{"formula": "[Co(CH3S)(H2O)5]⁺ dissolved in water", "case": "octahedral, quartet, ligand bound by 1 thiol S; ligand, in any protonation state: methanethiolate", "xc": "B3LYP-D4/C-PCM with 12 explicit outer waters", "mean bond length from Co to the ligand's thiol S [Å]": 2.389, "d_avg(Co–OH₂) [angstrom]": 2.186, "number of hydrogen bonds donated to outer-sphere water molecules": 10, "count of accepted hydrogen bonds from outer-sphere water": 5}